Calculated properties

At the DFT-HSE06 level, Ge3B7As3N7 (P3, no. 143) shows a theoretical VBM–CBM gap of 1.8 eV.
At the DFT-HSE06 level, Rb5LaBi4Te10 (C2/m, no. 12) shows a theoretical VBM–CBM gap of 2.0 eV.
At the DFT-HSE06 level, Li2CdGeO4 (I-42m, no. 121) shows a theoretical VBM–CBM gap of 3.9 eV.
According to DFT-r2SCAN, Ba13Au14Bi14 (R-3m, no. 166) has a theoretical VBM–CBM gap of 0.0 eV.
At the DFT-r2SCAN level, Sc3InO2 (Pmmn, no. 59) shows a theoretical VBM–CBM gap of 0.0 eV.
At the r2SCAN+rVV10 level, Rb2LaThO3N (Pbcm) shows a theoretical VBM–CBM gap of 2.1 eV.
At the DD-r2SCANH with spin-orbit coupling level, Li4Cu2SbAsS8 (P1, no. 1) shows a theoretical VBM–CBM gap of 2.5 eV.
At the G0W0 with spin-orbit coupling level, Li2ZnF4 (Fd-3m, no. 227) shows a theoretical VBM–CBM gap of 10.1 eV.